Simulation summary

At the DFT-r2SCAN level, WSbBi in I4/mmm, tetragonal shows a density of electronic states g(E) within roughly 0.2 eV on either side of the Fermi level of 0.409 states/eV per atom.
According to DFT-r2SCAN, Mn2FeCo in Amm2 has a density of electronic states g(E) within roughly 0.2 eV on either side of the Fermi level of 1.261 states/eV per atom.
In experiments on VPt3 (phase not stated) at ambient pressure, the ordered moment is 1 μB (for V, 1.7 K, atomically ordered). At the DFT-r2SCAN level, Cu3Au-type VPt3 (at 1.5 GPa) shows a density of electronic states g(E) within roughly 0.2 eV on either side of the Fermi level of 0.911 states/eV per atom, a spin polarization P close to the Fermi level of 59.65 % and a highest spin moment of any atom of 1.610 μB.
At the OFR2 level, LuYAsSb in R3m, rhombohedral shows a density of electronic states g(E) within roughly 0.2 eV on either side of the Fermi level of 0.132 states/eV per atom.